With r²SCAN+D3(BJ), we obtain for the neutral point defect V$_{Sb}$ (site 4 of 5) in BiSb$_{5}$S$_{4}$Te$_{5}$ in P1, No. 1 (30-atom cell) an average outward movement of the atoms coordinating the defect site of 0.092 Å and a maximum change in position of a host atom of 0.673 Å. With PBE+D3(BJ), we obtain for the neutral point defect S$_{W}$ in ordered W$_{0.5}$Mo$_{0.5}$S$_{0.5}$Se$_{1.5}$ in P3m1, No. 156 (24-atom cell) an average outward movement of the atoms coordinating the defect site of 0.066 Å and a maximum change in position of a host atom of 0.135 Å. Calculations on a neutral Se-on-Te antisite (next to 3 Mo) in TiMoSe2Te2 in P3m1 (24-atom cell) with r²SCAN+D3(BJ) yield an average outward movement of the atoms coordinating the defect site of -0.043 Å and a maximum change in position of a host atom of 0.044 Å. With r2SCAN, we obtain for the neutral point defect V$_{Zn}$ in ordered Cd$_{0.5}$Zn$_{0.5}$Te in P3m1, No. 156 (36-atom cell) an average outward movement of the atoms coordinating the defect site of -0.080 Å and a maximum change in position of a host atom of 0.307 Å. Calculations on the neutral point defect V$_{Se}$ in ordered ZnSe$_{0.5}$Te$_{0.5}$ in R3m, No. 160 (28-atom cell) with r2SCAN yield an average outward movement of the atoms coordinating the defect site of -0.003 Å and a maximum change in position of a host atom of 0.854 Å. With PBE, we obtain for the neutral point defect V$_{Na}$ in NaBi in P4/mmm, No. 123 (32-atom cell) an average outward movement of the atoms coordinating the defect site of -0.070 Å and a maximum change in position of a host atom of 0.214 Å. Calculations on the neutral point defect W$_{Mo}$ in ordered W$_{0.5}$Mo$_{0.5}$ in Imma, No. 74 (36-atom cell) with r2SCAN yield an average outward movement of the atoms coordinating the defect site of 0.002 Å and a maximum change in position of a host atom of 0.002 Å. Calculations on the neutral point defect Si$_{W}$ in W$_{2}$MoSi$_{6}$ in Fmmm, No. 69 (27-atom cell) with PBEsol yield an average outward movement of the atoms coordinating the defect site of 0.029 Å and a maximum change in position of a host atom of 0.178 Å. With rev-vdW-DF2, we obtain for the neutral point defect V$_{Te}$ (site 6 of 7) in ordered MoSe$_{0.25}$Te$_{1.75}$ in Pm, No. 6 (24-atom cell) an average outward movement of the atoms coordinating the defect site of -0.071 Å and a maximum change in position of a host atom of 0.095 Å. Calculations on a neutral N vacancy (next to 1 Al and 3 Ga) in GaAl3N3P in P3m1 (32-atom cell) with PBE yield an average outward movement of the atoms coordinating the defect site of -0.170 Å and a maximum change in position of a host atom of 0.453 Å. Calculations on the neutral point defect V$_{Mo}$ in ordered W$_{0.5}$Mo$_{0.5}$Se$_{1.5}$Te$_{0.5}$ in Imm2, No. 44 (24-atom cell) with PBE+D3(BJ) yield an average outward movement of the atoms coordinating the defect site of 0.015 Å and a maximum change in position of a host atom of 0.466 Å. With PBEsol, we obtain for a neutral Sc vacancy in ScInN2 in R-3m (28-atom cell) an average outward movement of the atoms coordinating the defect site of 0.172 Å and a maximum change in position of a host atom of 0.173 Å. With PBE+D3(BJ), we obtain for the neutral point defect S$_{Se}$ in ordered MoS$_{1.75}$Se$_{0.25}$ in P3m1, No. 156 (48-atom cell) an average outward movement of the atoms coordinating the defect site of -0.023 Å and a maximum change in position of a host atom of 0.023 Å. Calculations on a neutral Se vacancy (site 2 of 4) in TaTi3Se8 in P-3m1 (36-atom cell) with PBE+D3(BJ) yield an average outward movement of the atoms coordinating the defect site of 0.271 Å and a maximum change in position of a host atom of 0.300 Å. With PBE, we obtain for a neutral Ti-on-Zr antisite in ZrTiSi4 in Amm2 (30-atom cell) an average outward movement of the atoms coordinating the defect site of -0.047 Å and a maximum change in position of a host atom of 0.070 Å. Calculations on the neutral point defect Si$_{Ti}$ in C54-TiSi$_{2}$ (36-atom cell) with PBE yield an average outward movement of the atoms coordinating the defect site of 0.060 Å and a maximum change in position of a host atom of 0.110 Å.